DFT results

BaGeSiZn2 in No. 107; DFT (r2SCAN); average net Bader charge per Ba atom 1.23 e; average net Bader charge per Zn atom 0.11 e; average net Bader charge per Ge atom -0.80 e; average net Bader charge per Si atom -0.64 e
PaSe6Tl3V2 in No. 12; r2SCAN+rVV10; average net Bader charge per Tl atom 0.55 e; average net Bader charge per Pa atom 2.11 e; average net Bader charge per V atom 1.25 e; average net Bader charge per Se atom -1.04 e
Cu4Pt3Sc2 in No. 12; DFT (r2SCAN); average net Bader charge per Sc atom 1.64 e; average net Bader charge per Pt atom -1.02 e; average net Bader charge per Cu atom -0.05 e
Mg3Cu4Zn2 in C2/m; DFT (r2SCAN); average net Bader charge per Mg atom 1.55 e; average net Bader charge per Cu atom -0.86 e; average net Bader charge per Zn atom -0.61 e